Formula & Space group & Case & Theory & Remark & Result \\
\hline
a-InGaZnO (In:Ga:Zn = 2:1:2) & - & O atom (bonded to 1 In, 1 Ga and 1 Zn; 3.60 Å from the defect) at an O vacancy (charge +2; the missing O was bonded to 2 In and 1 Ga; nearest metals Ga at 2.0 Å, In at 2.4 Å, In at 2.4 Å, Zn at 3.1 Å and Ga at 3.3 Å) & r2SCAN meta-GGA & such values missed their lab check; a learned potential made the glass & ¹⁷O C_Q 5.76 MHz; electric-field-gradient (EFG) asymmetry η 0.74 \\
periclase (magnesium monoxide) & - & N_{O}–N_{O} center, charge +1, spin 1/2, about D2h symmetry, nucleus: N with 1 N at 1.47 Å and 4 Mg at 1.97 to 2.25 Å, part of the defect and with the most spin, mean of 2 alike & r²SCAN on HSE06 geometries & this charge is never the stable one & ¹⁴N quadrupole coupling constant e²qQ/h -5.70 MHz; net spin within the atom's Voronoi cell 0.423 electrons \\
surface-hydroxylated (0001) α-Al2O3 (areal density of bridging OH = 15.3 nm⁻²) & - & C atom (in C4H10AlO3; bonded to 2 H, O and C) of the adsorbed product of the step O-AlEt2* + O3 → O-AlEt(CH2CH2-OOOH)* (earlier: AlEt3 monomer binds at O-H and loses Et as C2H6), at a coverage of 0.73/nm² & r²SCAN on r²SCAN+rVV10 geometries & the product may have lower forms & Bader atomic charge q(C) in the electronic ground state 0.38 e; Bader charge on core-ionised C, counting the hole's positive charge -0.65 e; ΔN_Bader of the adsorbate (core-hole state minus ground state, overestimates charge transfer) 0.11 \\
amorphous Ga-Zn oxide (Ga:Zn = 1:5) & - & O atom (neighbours Ga at 1.89 Å (which has 5 O), Zn at 1.90 Å (4 O), Zn at 1.94 Å (4 O); 3.25 Å from the defect) at an O vacancy holding two H (charge 0; as two H on metals; the missing O was bonded to 1 Ga and 3 Zn; nearest metals Zn at 1.6 Å, Ga at 2.0 Å, Zn at 2.2 Å, Zn at 2.3 Å and Ga at 3.3 Å) & HSE06 on r²SCAN geometries & such values missed their lab check; a learned potential made the glass & ¹⁷O C_Q 4.22 MHz; electric-field-gradient (EFG) asymmetry η 0.34 \\
W(110)/wz-Al0.67Sc0.33N(0001)/W(110) heterostructure under short-circuit conditions & - & 8 cation planes thick, ordered alloy with zigzag chains of the rarer cation, bcc W strained to fit the film, abrupt single-domain model, with 1 N added for each outermost cation at its top interface, polarized toward the top interface & RPBE on r²SCAN+rVV10 geometries & not checked against measurements; includes any change in the interface's reconstruction & nitridation energy of the stoichiometric interface (relative to N2 at 0 K, uncorrected) -1.22 eV per N added \\
adsorbed layer of NO on Al-terminated NiAl(100) & - & A = 1.0 nm² & rev-vdW-DF2 & the surface itself rearranges; a forced packing, past saturation & work function of the adsorbate-covered surface at 14.1 per nm² 6.26 eV; Bader net charge per adsorbed species (mean) at 14.1/nm² -1.36 e \\
a-InGaZnO (In:Ga:Zn = 4:2:3) & - & In atom (with a share of the trapped electrons; neighbours O at 2.16, 2.19, 2.24 and 2.24 Å; nearest metal In at 3.16 Å; 1.96 Å from the defect) at an O vacancy holding one H (charge -1; as H on metal; the missing O was bonded to 3 In and 1 Zn; nearest metals In at 2.0 Å, In at 2.0 Å, Zn at 2.3 Å, In at 2.7 Å and Zn at 3.2 Å) & r²SCAN ΔSCF & not checked against measurements; a learned potential made the glass; it may ionize in a larger cell; metals trap two of the electrons, and in HSE06 such forms are almost never as stable as charge +1; without the cell's charged background, about 0.2 eV higher per unit of positive charge & In 3d chemical shift in binding energy, referenced to the average of all In sites in the defect-free film -0.84 eV \\
CHCHCH adsorbed on Ni-terminated δ-Ni2Si(100) (axes b < a < c) precovered with 15.3 Si per nm² & - & A = 1.05 nm² & rev-vdW-DF2 & this method missed its lab check on clean surfaces & formation energy ΔE_f with respect to gaseous CH4 and H2 2.98 eV; ΔΔE_ads vs. clean surface (positive = weaker binding) -0.19 eV \\
arsenic(III) selenide (As2Se3) & C2/m & Ta_{i} center, chemical potentials referenced to the elemental phases & HSE06 hybrid DFT & a lower state may be missing; the guest may have taken a host atom's site; a hybrid suits this metal reservoir poorly; not checked against measurements & formation energy with the Fermi level at midgap -0.67 eV; equilibrium charge state for a mid-gap Fermi level 3 e; formation energy at the VBM for charge state +3 -2.20 eV \\
a-InGaZnO (In:Ga:Zn = 5:1:3) & - & In atom (bonded to 4 O; to 5 O without the defect; 2.02 Å from the defect) at an O vacancy (charge 0; the missing O was bonded to 2 In and 2 Zn; nearest metals Zn at 1.6 Å, Zn at 1.7 Å, In at 2.0 Å, In at 2.3 Å and Ga at 3.3 Å) & r2SCAN meta-GGA & not checked against measurements; a learned potential made the glass; the structure isn't a minimum in HSE06; with the core hole its sign may differ & initial-state contribution to the In 1s binding energy shift from the average over In atoms in the defect-free film 0.72 eV; In 1s binding energy shift in the initial-state approximation, relative to the same atom without the defect 0.40 eV \\
amorphous In-Ga-O with In:Ga = 1:5 & - & O atom (bonded to 1 In and 2 Ga; 2.31 Å from the defect) at an O vacancy holding two H (charge 0; as two H on metals; the missing O was bonded to 1 In and 2 Ga; nearest metals Ga at 1.6 Å, Ga at 2.1 Å, In at 2.4 Å, Ga at 3.2 Å and Ga at 3.6 Å) & LAK on r²SCAN geometries & such values missed their lab check; a learned potential made the glass & ¹⁷O C_Q 4.52 MHz \\
dissociation of Ti(CH3)Cl3* into TiCl3* and CH3* on the Al-terminated Al3Ti(110) slab precovered by CH3 at 7.1 per nm² & - & A = 1.4 nm² & rev-vdW-DF2 & this method missed its lab check on clean surfaces' barriers; an adsorbed state may be short-lived; the layer has a lower arrangement that the search missed; the saddle has no imaginary mode on a rigid slab; the program warned about an electronic state; the search may have missed a lower arrangement of the layer; the layer is metastable; a lower path may have been missed & activation barrier relative to the adsorbed reactant 1.37 eV \\
gaseous Rh(thd)(CO)2 & - & name: dicarbonyl(2,2,6,6-tetramethyl-3,5-heptanedionato)rhodium & binary-encounter-Bethe (BEB) theory on G0W0 levels//ωB97X-D3(BJ) & not checked against measurements & electron-impact ionization rate constant (Maxwellian EEDF, T_e = 2 eV) 1.2e-15 m³/s; electron-impact ionization rate constant (Maxwellian EEDF, T_e = 3 eV) 9.1e-15 m³/s; electron-impact ionization rate constant (Maxwellian EEDF, T_e = 5 eV) 5.8e-14 m³/s; electron-impact ionization rate constant (Maxwellian EEDF, T_e = 10 eV) 3e-13 m³/s \\
an adlayer of EtCp on Al-terminated Ni2Al3(10-11) & - & 1.93 nm² cell & optB88-vdW//rev-vdW-DF2 & not checked against measurements; a forced packing, past saturation & ΔE_f per adsorbate at 4.7 nm^-2 vs. CH4(g) and H2(g), mean 6.31 eV \\
a-InGaZnO (In:Ga:Zn = 5:1:6) & - & O atom (bonded to 2 In and 2 Zn; 3.52 Å from the defect) at interstitial H (charge +1; as a hydroxyl; nearest metals Zn at 2.4 Å, In at 2.5 Å, In at 2.6 Å, In at 2.7 Å and In at 3.0 Å) & HSE06 on r²SCAN geometries & such values missed their lab check; a learned potential made the glass; the structure isn't a minimum in HSE06 & ¹⁷O C_Q 3.50 MHz \\
O/Ru(0001) at θ = 1/4 ML, hcp hollow sites, (2×2) & - & band of the skeletal bend at C bonded to three C and Pt (mixed with the skeletal bend at Pt bonded to seven C and two Ru; skeletal bend at CH bonded to two C and Pt; the lower in wavenumber of 2 such; one mode per cell) at the reacting site after the step Pt(MeCp)Me3 → Pt(MeCp)Me2* + Me*, simulation cell of 1.0 nm² & rev-vdW-DF2 & such values missed their lab check in r2SCAN+rVV10; the product may have lower forms & ν̃_harm 325 1/cm \\
CH3OH(ads) → CH2OH(ads) + H(ads) on Mo(110) at a C6H6 precoverage of 1.7 nm⁻² & - & A = 1.75 nm² & rev-vdW-DF2 & this method missed its lab check on clean surfaces' barriers; any barrier to entering the layer is left out & transition-state energy relative to the gas-phase reactant -0.09 eV \\
HfO2 & Pca21 & Ti on Hf's site next to Y on Hf's site, charge 0, spin 1/2, about C1 symmetry & DD-PBE0 on HSE06 geometries & a lower, rearranged state exists; the electron may be partly the host's own & total hafnium spin population -0.02 electrons; total oxygen spin population 1.05 electrons; total titanium spin population -0.04 electrons; total yttrium spin population 0.00 electrons \\
pristine C54 TiSi2(001) & - & surface Ti atom (bonded to 7 Si, and to N of the adsorbate; 0.2 Å above the adsorbate-free surface's top heavy atom) beside intact adsorbed ZrCp(NMe2)3, at a coverage of 0.64/nm² & r²SCAN ΔSCF on r²SCAN+rVV10 geometries & its lab check passed, but had no case like this; the thin slab distorts; the surface is metastable, as it has a lower form; at best metastable, as a reacted form is lower & ΔE_B(Ti 2p3/2) relative to the substrate line 0.78 eV; initial-state component of the Ti 2p3/2 binding energy shift with respect to the substrate line 1.14 eV; final-state component of the Ti 2p3/2 CLS (referenced to the substrate line) -0.36 eV \\
initially adsorbate-free monoclinic ZrO2(001) (restructured, HCl uptake of 11.2 molecules nm⁻²) & - & removal of one surface atom as ZrCl4(g), cell area 1.07 nm² & rev-vdW-DF2//r²SCAN+rVV10 & not checked against measurements; a rebuilt layer, which a real surface needn't reach; an upper bound & removal energy at the easiest site found, with any ligands taken from the surface 1.14 eV \\
amorphous In-Zn oxide (In:Zn = 2:1) & - & O atom (bonded to 2 In and 2 Zn; 2.47 Å from the defect) at interstitial H (charge -1; as H on metal; nearest metals In at 1.8 Å, Zn at 2.2 Å, Zn at 2.5 Å, In at 2.7 Å and In at 3.0 Å) & LAK on r²SCAN geometries & such values missed their lab check; a learned potential made the glass; usually not the lowest form at this charge; includes a lasting rearrangement of the glass & ¹⁷O C_Q -1.72 MHz \\
pristine InP(110) & - & C atom (bonded to 3 F and C; one of 2 alike) of intact adsorbed hexafluoroacetylacetone (enol), at a coverage of 0.68/nm² & r²SCAN ΔSCF on r²SCAN+rVV10 geometries & not checked against measurements & initial-state part of the C 1s shift (relative to C bonded to 3 F and C in gaseous Hhfac, a mean over 2 such atoms) -0.69 eV \\
Zn2SnO4 (P4122) with Sb at 1.5×10²¹ cm⁻³ on 6.25% of Zn sites & - & periodically repeated neutral dopants, site with 4 O neighbors and point symmetry 2, r2SCAN lattice constants of the pristine host, no SOC & TASK on r²SCAN geometries & not checked against measurements & energy shift of the top of the valence band on doping, with the cores of the host atoms lined up -0.059 eV; Bloch character retained by the valence band edge 95 %; Sb character of the VBM 0.1 %; CBM energy of the doped crystal relative to the pristine CBM, after alignment at the host cores 0.392 eV; Bloch character retained by the conduction band edge 69 %; Sb contribution to the conduction band minimum 7.5 % \\
disilicon dinitride oxide (Si2N2O) & Cmc21 & Mn_{Si} center, total magnetization (μB): 4 for q = -1, 5 for q = -2 & HISS & such values missed their lab check & photon energy of vertical emission on electron capture at charge -1, if radiative 2.18 eV; vertical electron photoionization energy of the defect in charge state -2 4.47 eV; vertical emission energy for radiative hole capture at charge state -2 2.96 eV; E_abs for hole photoemission to the valence band from q = -1 (vertical) 5.25 eV \\